First-principles data

CoIr3Sb4S4 (R3) by r²SCAN → lowest zone-center optical phonon frequency (negative if imaginary) 107.2 cm-1
Y2PdTe (R-3m) by PBEsol → lowest zone-center optical phonon frequency (negative if imaginary) 101.7 cm-1, 300 K lattice-scattering resistivity in the basal plane 63.74 μΩ-cm, c-axis resistivity due to electron-phonon scattering at 300 K 60.41 μΩ-cm, electron-phonon coupling strength λ 0.517, mean free path of electrons at 300 K 4.199 nm
monoclinic Pd₃TeS₃Se₂ (#8) by PBEsol → lowest zone-center optical phonon frequency (negative if imaginary) 80.96 cm-1
tetragonal Ba₂ZrPbO₆ (#87) by PET-MAD-S 1.6 (machine-learned potential) → lowest zone-center optical phonon frequency (negative if imaginary) -25.99 cm-1
trigonal YTlSnI₆ (#149) by r²SCAN → lowest zone-center optical phonon frequency (negative if imaginary) 12.33 cm-1, direction-averaged optical dielectric constant 4.707, zero-frequency electronic refractive index (directional average) 2.170, birefringence (n_e − n_o) -0.136
tetragonal MgPtPd₂ (#123) by HSE12s → lowest zone-center optical phonon frequency (negative if imaginary) 121.0 cm-1
tetragonal ordered In₀.₈Al₀.₂As (#82) by r²SCAN → lowest zone-center optical phonon frequency (negative if imaginary) 64.62 cm-1
tetragonal Pt₄Pb (#87) by r²SCAN → lowest zone-center optical phonon frequency (negative if imaginary) 68.86 cm-1
Sr3Ag2Mg2P4 (P-3m1), +2% biaxial strain in the (10-10) plane by r²SCAN → lowest zone-center optical phonon frequency (negative if imaginary) 51.96 cm-1
hexagonal NaBeAs (#187) by LDA → lowest zone-center optical phonon frequency (negative if imaginary) 135.6 cm-1
HfZrZnIn (P4mm) by PET-OMAD-S (machine-learned potential) → lowest zone-center optical phonon frequency (negative if imaginary) 91.94 cm-1
cubic MgTiAuZn (#216) by PBEsol → lowest zone-center optical phonon frequency (negative if imaginary) 104.5 cm-1
tetragonal ordered Pd₂Ge₀.₅Si₀.₅ (#99) by PBEsol → lowest zone-center optical phonon frequency (negative if imaginary) 72.79 cm-1, 300 K lattice-scattering resistivity in the basal plane 23.65 μΩ-cm, c-axis resistivity due to electron-phonon scattering at 300 K 29.07 μΩ-cm, electron-phonon coupling strength λ 0.219, mean free path of electrons at 300 K 14.44 nm
orthorhombic V₂Zn₅Fe (#21), at the lattice parameters of V₂AlZn₅ by r²SCAN → lowest zone-center optical phonon frequency (negative if imaginary) 66.63 cm-1
Mg2YCu2 (I4/mmm) by HSE06 → lowest zone-center optical phonon frequency (negative if imaginary) 112.0 cm-1
orthorhombic GaAl₃Sb₃As (#25), (100) in-plane biaxial strain of +1.5% by r²SCAN → lowest zone-center optical phonon frequency (negative if imaginary) 65.91 cm-1
cubic ZrMnCoGe (#216), (001) in-plane biaxial strain of +3% by LDA → lowest zone-center optical phonon frequency (negative if imaginary) 170.8 cm-1
LaLuZrGa2 (I-4m2) by r²SCAN → lowest zone-center optical phonon frequency (negative if imaginary) 81.12 cm-1
tetragonal In₄SnS₃ (#139), at the lattice parameters of In₄GeS₃ by PET-MAD-S 1.6 (machine-learned potential) → lowest zone-center optical phonon frequency (negative if imaginary) 27.10 cm-1
NiAs-type NbS, uniaxial [11̄00] strain of -1% by MACE-MPA-0 (machine-learned potential) → lowest zone-center optical phonon frequency (negative if imaginary) 125.6 cm-1
trigonal Ba₂CdF₆ (#164), at the lattice parameters of Ba₂MgF₆ by PBEsol → lowest zone-center optical phonon frequency (negative if imaginary) -108.4 cm-1, direction-averaged optical dielectric constant 2.888, zero-frequency electronic refractive index (directional average) 1.699, birefringence (n_e − n_o) 0.011
tetragonal EuC₂ (#139), (001) in-plane biaxial strain of +1% by PBEsol → lowest zone-center optical phonon frequency (negative if imaginary) 232.7 cm-1
Au2HPS4 (P1) by PET-MAD-S 1.6 (machine-learned potential) → lowest zone-center optical phonon frequency (negative if imaginary) 42.88 cm-1
rhombohedral CsNa₂InCl₆ (#146) by r²SCAN → lowest zone-center optical phonon frequency (negative if imaginary) 27.99 cm-1